Computed values

With LDA, we obtain for a neutral H interstitial in La2Rh3Zn [R-3m] (24-atom cell, from the pure elements) (remark: doubtful: it includes the strain energy of another functional's geometry) a formation energy of -0.58 eV. With PBEsol, we obtain for Fe3Co4Ge2 [P-3m1] a volume of 11.2 Å³ per atom. With LDA, we obtain for a neutral Te interstitial in La2AsTe [P4/mmm] (32-atom cell) a density of states within about 0.4 eV of the Fermi level of 0.444 states/eV per atom. Calculations on the (100) surface of Pb2SnS3 [Immm] (8.3 Å film) with LDA yield an ionization potential of 4.52 eV. With rVV10, we obtain for a two-dimensional crystal of ordered Hf0.8Zr0.2Se2 [C2/m] (2 layers) an ionization potential of 5.68 eV. Calculations on the (11-20) surface of LaNiGe [P63/mmc] (8.2 Å film) with r2SCAN yield a work function of 3.69 eV. With LDA, we obtain for a Ni substitutional on Sn in ζ′-Au5Sn (1 in 4) a density of states within about 0.4 eV of the Fermi level of 0.418 states/eV per atom. Calculations on a neutral vacant vanadium site in V2ZnN [P6_3/mmc] (32-atom cell) with rev-vdW-DF2 yield a density of states within about 0.4 eV of the Fermi level of 0.673 states/eV per atom. With PBEsol, we obtain for the (101) CoPd4Al5 surface [P4/mmm] (5.8 Å film) a surface energy of 2.01 J/m². Calculations on Mn substituting for Co (6-fold site) in NbCoCu [Amm2] (1 in 12) with r2SCAN yield a density of states within about 0.4 eV of the Fermi level of 0.930 states/eV per atom, a spin polarisation near the Fermi level of -9.38 %, a net spin moment of the cell of 27.36 μB and a largest spin moment on one atom of 3.323 μB. With r2SCAN, we obtain for Pd substituting for Ni in Co2NiCuAl4 [P4mm] (1 in 4) a lattice constant a of 2.880 Å, a lattice constant c of 11.57 Å, a mean distance from the doped site to its 8 nearest neighbours of 2.556 Å and a change in volume per atom of 1.479 %. Calculations on ordered LiAlSe0.5Te1.5 [C2] with AM05 yield a volume of 28.3 Å³ per atom.